First-principles data

(120)-oriented ordered Hf₀.₅Ti₀.₅O₂ surface (P2/c) | r2SCAN+U | surface energy: 1.4 J/m²
(022̄1)-oriented Ru₇Ti₆Mg surface (R3̄) | r²SCAN | surface energy: 2.8 J/m²
(101̄4)-oriented Zr₂CO surface (R3̄m) | r²SCAN | surface energy: 1.7 J/m²
ScMoGe (P-62m), (11-21) surface | r²SCAN | surface energy: 1.7 J/m²
(101)-oriented ZnCuAgSiS₄ surface (I4̄) | r²SCAN (remark: may be polar) | surface energy: 0.5 J/m²
(101̄0)-oriented Mo₃HfScC₅ surface (P6₃mc) | r²SCAN | surface energy: 2.5 J/m²
KMg12O10F5 (P4/mmm), (100) surface | r²SCAN (remark: may be polar) | surface energy: 1.0 J/m²
(0001)-oriented Al₂BeC₂ surface (R3m) | r²SCAN (remark: may be polar) | surface energy: 1.6 J/m²
(101̄0)-oriented TaZrN₂ surface (P6₃/mmc) | r²SCAN | surface energy: 2.0 J/m²
BaHfSe3 (Pnma), (001) surface | r2SCAN+rVV10 | surface energy: 0.7 J/m²
(312̄)-oriented HfY₄N₅ surface (C2/m) | r²SCAN | surface energy: 1.2 J/m²
(0001)-oriented Ba₄O₃ surface (R3̄m) | r2SCAN+rVV10 | surface energy: 0.6 J/m²
(121)-oriented InBiK₂S₄ surface (P2/c) | r2SCAN+rVV10 | surface energy: 0.3 J/m²
(001)-oriented scheelite-type lutetium arsenate surface | r²SCAN | surface energy: 0.9 J/m²
(202̄1)-oriented Ir₃Co₁₇Th₄ surface (P6̄2m) | r²SCAN | surface energy: 2.1 J/m²
RbK2SeF (Pna21), (100) surface | r²SCAN | surface energy: 0.2 J/m²
NdPa4O10 (R-3m), (01-18) surface | r²SCAN | surface energy: 1.0 J/m²
(101̄)-oriented In₂Na₂Te₃ surface (C2/m) | r²SCAN | surface energy: 0.3 J/m²
(310)-oriented Al₁₄Sr₁₂O₃₂Te surface (I4̄) | r²SCAN | surface energy: 1.1 J/m²
(102)-oriented Ga₂SiSe surface (I4̄2d) | r²SCAN | surface energy: 0.8 J/m²
(012)-oriented Ir₃LiO₆ surface (Pnnm) | r²SCAN (remark: perhaps lowered by a distortion) | surface energy: 1.6 J/m²
(013)-oriented SrLiSb surface (Pnma) | r2SCAN+rVV10 | surface energy: 0.8 J/m²
(110)-oriented Zn₁₁Co₂ surface (I4̄3m) | r²SCAN | surface energy: 1.2 J/m²
(101)-oriented C₁₂As₄N₁₂BrF₃₁ surface (P1) | r2SCAN+rVV10 | surface energy: 0.1 J/m²